Simulation summary

1. Fe2CoNi [R3m], (11-20) surface, 7.4 Å film: EAM (force field) (remark: doubtful: the cells may differ in a second way, such as a distortion that only some of them made, so their differences needn't come from the stated change) surface energy 1.92 J/m2
2. (11-20)-oriented AlLa2O6Ru surface [#148], t_film = 5.5 Å: PBEsol surface energy 1.21 J/m2
3. (010)-oriented NiS4Zr2 surface [#8], t_film = 9.1 Å: r²SCAN+rVV10 surface energy 1.16 J/m2
4. (101)-oriented GeLaORh surface [#129], t_film = 11.1 Å: MS0 (remark: doubtful: it includes the strain energy of another functional's geometry) surface energy 1.33 J/m2
5. (110)-oriented AgCu3 surface [#123], t_film = 11.4 Å: PBEsol surface energy 1.49 J/m2
6. Pb3CdSSe3 [Cm], (010) surface, 6.3 Å film: SevenNet-0 (machine-learned potential) surface energy 0.34 J/m2
7. (010)-oriented CuLa2Mg4Pt surface [#38], t_film = 4.3 Å: r2SCAN surface energy 0.92 J/m2
8. (11-20)-oriented B3V surface [#166], t_film = 7.3 Å: r²SCAN+D3(BJ) surface energy 3.79 J/m2